Formula	System	Method	Remark	Result
4H-SiC(0001̄) with a single hydrogen atom chemisorbed on each first-layer C atom	etch step (*Si)3CH + CH3(g) → (*Si)3C• + CH4(g) (CH3• taking H), supercell cross-section 0.98 nm²	HSE06-D3(BJ)//r2SCAN+rVV10 with a CCSD(T) cluster correction	not checked against measurements; on the hexagonally stacked one of this polytype's two terraces	adsorption energy E_ads before reaction (negative = exothermic) -0.12 eV; reaction energy ΔEr (free reactants → free products) -0.23 eV; reaction energy from separated reactants to adsorbed products -0.38 eV; desorption energy of the gas-phase product 0.15 eV
Al at the Ga site near the interface of pseudomorphic Al₀.₂₅Ga₀.₇₅N on a GaN(0001) substrate	3.6 Å into GaN from interface 1, Ga-polarity (0001) face of GaN touching Al₀.₂₅Ga₀.₇₅N, 4 bonds to N	TASK	one site in one model; shallow levels aren't counted	equilibrium defect charge state across the full band gap of GaN 0.00 e